{"formula": "monoclinic Ge₄ScBi₃Te₁₀", "sg": "Pm, monoclinic", "xc": "DFT-r2SCAN", "shortest distance from Bi to its first shell of neighbours [Å]": 2.911, "longest distance from Bi to its first shell of neighbours [Å]": 3.656}
{"formula": "Cs3Bi2", "sg": "C2/c", "xc": "DFT-PBEsol", "shortest distance from Bi to its first shell of neighbours [Å]": 2.940, "longest distance from Bi to its first shell of neighbours [Å]": 2.940}
{"formula": "Ba2BiSbS6", "sg": "C2/m", "xc": "DFT-PBE", "shortest distance from Bi to its first shell of neighbours [Å]": 2.773, "longest distance from Bi to its first shell of neighbours [Å]": 2.776}
{"formula": "Pd3Bi2Se2", "sg": "C2/m", "xc": "DFT-PBEsol", "shortest distance from Bi to its first shell of neighbours [Å]": 2.769, "longest distance from Bi to its first shell of neighbours [Å]": 3.057}
{"formula": "rhombohedral ScBiO₃", "sg": "R3c, rhombohedral", "case": "-1.5% biaxial strain in the (0001) plane", "xc": "DFT-PBEsol", "remark": "doubtful", "shortest distance from Bi to its first shell of neighbours [Å]": 2.331}
{"formula": "monoclinic Bi₄PO₄Cl", "sg": "C2/m, monoclinic", "xc": "DFT-PBE", "shortest distance from Bi to its first shell of neighbours [Å]": 2.213, "longest distance from Bi to its first shell of neighbours [Å]": 2.461}
{"formula": "monoclinic Bi₄S₃Te₃", "sg": "Cm, monoclinic", "xc": "PBE+D3(BJ)", "shortest distance from Bi to its first shell of neighbours [Å]": 2.762, "longest distance from Bi to its first shell of neighbours [Å]": 3.239}